Computed values

We ran r²SCAN-D4//ωB97X-D3(BJ) on the gas-phase reaction MoO2Br2 + Si(NH2)(OSiH3)3 → MoO2(NHSi(OSiH3)3)Br + HBr (second reactant: a molecular model of an amino group on oxide; surface modeled: silicon oxynitride) (remark: not checked against measurements) and found that its enthalpy of reaction at 298 K is 32.3 kJ/mol.

We ran ωB97M-V//ωB97X-D3(BJ) on the gas-phase ligand-exchange reaction Nb(CH$_{3}$)$_{3}$Cl$_{2}$ + AlH$_{3}$ → NbH(CH$_{3}$)$_{3}$Cl + AlH$_{2}$Cl (remark: not checked against measurements) and found that its enthalpy of reaction at 298 K is -2.4 kJ/mol, its free enthalpy of reaction Δ$_{r}$G at 100 °C and 1 bar is -11.0 kJ/mol, its free enthalpy of reaction Δ$_{r}$G at 200 °C and 1 bar is -14.5 kJ/mol, its free enthalpy of reaction Δ$_{r}$G at 300 °C and 1 bar is -18.1 kJ/mol and its free enthalpy of reaction Δ$_{r}$G at 400 °C and 1 bar is -21.9 kJ/mol.

When the gas-phase oxidative addition Rh(hfac)(CO)2 + SiH4 → RhH(SiH3)(hfac)(CO)2 (hfac: hexafluoroacetylacetonate) is calculated with ωB97M-V//ωB97X-D3(BJ) (remark: this method missed its lab check on transition metals' reaction enthalpies), the enthalpy of reaction at 298 K is -4.6 kJ/mol, the free enthalpy of reaction Δ$_{r}$G at 100 °C and 1 bar is 45.4 kJ/mol, the free enthalpy of reaction Δ$_{r}$G at 200 °C and 1 bar is 59.5 kJ/mol, the free enthalpy of reaction Δ$_{r}$G at 300 °C and 1 bar is 73.4 kJ/mol and the free enthalpy of reaction Δ$_{r}$G at 400 °C and 1 bar is 87.3 kJ/mol.

We ran ωB97M-V//PBE0-D3(BJ) on the gas-phase reaction Pb(OMe)2 → PbH(OMe) + HCHO (remark: not checked against measurements) and found that its reaction enthalpy at 298 K is 143.2 kJ/mol, its reaction Gibbs free energy at 298 K and 1 bar is 100 kJ/mol, its reaction Gibbs free energy at 500 K and 1 bar is 68 kJ/mol and its reaction Gibbs free energy at 700 K and 1 bar is 36 kJ/mol.

We ran CCSD(T)//PBE0-D3(BJ) on the gas-phase reaction HfF4 + NH3 → HfF3(NH2) + HF (remark: not checked against measurements) and found that its reaction enthalpy at 298 K is 108.2 kJ/mol.

When the gas-phase reaction MoOCl4 + SiF(OH)(OSiH3)2 → Mo(OSiF(OSiH3)2)(OH)Cl4 (second reactant: a molecular model of a silanol beside a fluoride; surface modeled: silica) is calculated with PBE0-D3(BJ)//ωB97X-D3(BJ) (remark: not checked against measurements), the enthalpy of reaction at 298 K is 33.7 kJ/mol.

When the gas-phase reaction RuO4 + Si(OSiH3)3 → RuO3 + Si(O)(OSiH3)3 (second reactant: a molecular model of an E′ centre, which is a threefold Si with an unpaired electron; surface modeled: silica) is calculated with r²SCAN-D4//ωB97X-D3(BJ) (remark: not checked against measurements; the pair has a much lower bound form, so the molecule may stay on the site instead), the enthalpy of reaction at 298 K is -46.0 kJ/mol.

When the gas-phase reaction BiEt3 → BiHEt2 + C2H4 is calculated with ωB97M-V//PBE0-D3(BJ) (remark: not checked against measurements), the reaction enthalpy at 298 K is 103.8 kJ/mol, the reaction Gibbs free energy at 298 K and 1 bar is 55 kJ/mol, the reaction Gibbs free energy at 500 K and 1 bar is 21 kJ/mol and the reaction Gibbs free energy at 700 K and 1 bar is -13 kJ/mol.

When the gas-phase reaction WF6 + Si(OSiH3)3 → WF5 + SiF(OSiH3)3 (second reactant: a molecular model of an E′ centre, which is a threefold Si with an unpaired electron; surface modeled: silica) is calculated with PW6B95-D3(BJ)//ωB97X-D3(BJ) (remark: not checked against measurements; strong spin-orbit coupling is left out), the enthalpy of reaction at 298 K is -185.6 kJ/mol.

When the gas-phase reaction Ge(NEt2)4 + NH3 → Ge(NH2)(NEt2)3 + HNEt2 is calculated with ωB97M(2)//PBE0-D3(BJ) (remark: not checked against measurements), the reaction enthalpy at 298 K is -0.5 kJ/mol.

When the gas-phase reaction Al(CH3CH(CH3)O)(CH3)2 + SiH(OSiH3)3 → AlH(CH3CH(CH3)O)(CH3) + Si(CH3)(OSiH3)3 (second reactant: a molecular model of a hydride; surface modeled: silica) is calculated with PW6B95-D3(BJ)//ωB97X-D3(BJ) (remark: not checked against measurements), the enthalpy of reaction at 298 K is -13.6 kJ/mol.

When the gas-phase reaction MoH2Cp2 + Si(NH2)3 → MoHCp2 + SiH(NH2)3 (second reactant: a molecular model of a K centre, which is a threefold Si with an unpaired electron; surface modeled: silicon nitride) is calculated with PW6B95-D3(BJ)//ωB97X-D3(BJ) (remark: not checked against measurements), the enthalpy of reaction at 298 K is -113.2 kJ/mol.

We ran PBE0-D3(BJ)//ωB97X-D3(BJ) on the gas-phase ligand-exchange reaction SiBr$_{4}$ + Al(CH$_{3}$)$_{3}$ → SiBr$_{3}$CH$_{3}$ + Al(CH$_{3}$)$_{2}$Br (remark: not checked against measurements) and found that its enthalpy of reaction at 298 K is -110.7 kJ/mol.

When the gas-phase reaction Si(CH3)3(OC(CF3)(CHC(CF3)(O))) → Si(CH3)(OC(CF3)(CHC(CF3)(O))) + C2H6 is calculated with ωB97M(2)//PBE0-D3(BJ) (remark: not checked against measurements; a ground state's spin is unsure), the reaction enthalpy at 298 K is 174.8 kJ/mol.

When vapor-phase H$_{2}$ addition to WOF$_{4}$ producing WH(OH)F$_{4}$ is calculated with CCSD(T)//ωB97X-D3(BJ) (remark: not checked against measurements), the enthalpy of reaction at 298 K is 123.5 kJ/mol.

We ran r²SCAN-D4//ωB97X-D3(BJ) on the gas-phase reaction Ru(tmm)(CO)2 + HOSiH2OSiH2OH → RuH(OSiH2OSiH2OH)(tmm)(CO)2 (second reactant: a molecular model of a pair of neighbouring silanols; surface modeled: silica; tmm: trimethylenemethane) (remark: not checked against measurements; the pair has a much lower bound form, so the molecule may stay on the site instead; the new group bends back onto the metal, which a surface may not allow; a species has a lower, rearranged form; a species is a high-lying triplet, not what would really form) and found that its enthalpy of reaction at 298 K is 71.1 kJ/mol.

When the gas-phase reaction AsH2(tBu) + NH3 → AsH2(NH2) + isobutane is calculated with ωB97M(2)//PBE0-D3(BJ) (remark: not checked against measurements), the reaction enthalpy at 298 K is 16.5 kJ/mol.

We ran ωB97M-V//ωB97X-D3(BJ) on vapor-phase HCHO addition to RuO$_{4}$ producing RuO$_{2}$(HCOO)(OH) (remark: not checked against measurements) and found that its enthalpy of reaction at 298 K is -325.0 kJ/mol, its free enthalpy of reaction Δ$_{r}$G at 100 °C and 1 bar is -274.7 kJ/mol, its free enthalpy of reaction Δ$_{r}$G at 200 °C and 1 bar is -261.1 kJ/mol, its free enthalpy of reaction Δ$_{r}$G at 300 °C and 1 bar is -247.6 kJ/mol and its free enthalpy of reaction Δ$_{r}$G at 400 °C and 1 bar is -234.4 kJ/mol.

When the gas-phase reaction B(OEt)3 + H2S → B(OEt)2(SH) + EtOH is calculated with ωB97M-V//PBE0-D3(BJ) (remark: not checked against measurements), the reaction enthalpy at 298 K is 71.8 kJ/mol, the reaction Gibbs free energy at 298 K and 1 bar is 62 kJ/mol, the reaction Gibbs free energy at 500 K and 1 bar is 55 kJ/mol and the reaction Gibbs free energy at 700 K and 1 bar is 47 kJ/mol.

We ran optB88-vdW//PBE0-D3(BJ) on the gas-phase reaction CF3CHCHC(CF3)O → CF2CCHC(CF3)O + HF (remark: not checked against measurements) and found that its reaction enthalpy at 298 K is 168.7 kJ/mol.

When the gas-phase reaction ZnI2 + NH3 → ZnI(NH2) + HI is calculated with ωB97M-V//PBE0-D3(BJ) (remark: not checked against measurements), the reaction enthalpy at 298 K is 128.4 kJ/mol, the reaction Gibbs free energy at 298 K and 1 bar is 123 kJ/mol, the reaction Gibbs free energy at 500 K and 1 bar is 117 kJ/mol and the reaction Gibbs free energy at 700 K and 1 bar is 111 kJ/mol.

We ran PBE0-D3(BJ)//ωB97X-D3(BJ) on the gas-phase oxidative addition Ir(MeCp) + Si2H6 → Ir(MeCp)(SiH3)2 (remark: the same calculation in ωB97M-V missed its lab check on transition metals' reaction enthalpies; strong spin-orbit coupling is left out) and found that its enthalpy of reaction at 298 K is -355.1 kJ/mol.

When the gas-phase protolysis Rh(acac)(cod) + HI → Rh(cod)I + Hacac (Hacac: acetylacetone (enol), acac: acetylacetonate, cod: 1,5-cyclooctadiene) is calculated with ωB97M-V//ωB97X-D3(BJ) (remark: this method missed its lab check on transition metals' reaction enthalpies), the enthalpy of reaction at 298 K is 28.2 kJ/mol, the free enthalpy of reaction Δ$_{r}$G at 100 °C and 1 bar is 7.8 kJ/mol, the free enthalpy of reaction Δ$_{r}$G at 200 °C and 1 bar is 2.3 kJ/mol, the free enthalpy of reaction Δ$_{r}$G at 300 °C and 1 bar is -3.1 kJ/mol and the free enthalpy of reaction Δ$_{r}$G at 400 °C and 1 bar is -8.3 kJ/mol.

When the gas-phase reaction Al(N(CH3)2)2F → AlH(N(CH3)2)F + CH3NCH2 is calculated with ωB97M-V//PBE0-D3(BJ) (remark: not checked against measurements), the reaction enthalpy at 298 K is 164.3 kJ/mol.